Formula  Space group  Method  Remark  Mixing energy relative to Bi2WO6 and Bi2MoO6 in the C2/m structure [meV per atom]
monoclinic ordered Bi2Mo0.5W0.5O6  Cm  PBEsol  doubtful: the cell and its end members may not have kept one structure  -0.260